Compound; Symmetry; Theory; Width of the hyperbolic region [eV]; Mean imaginary dielectric constant ε₂ due to interband transitions at wavelengths of 800 to 2500 nm
Pr2Co2Al; Immm, orthorhombic; r²SCAN; 0.00; 38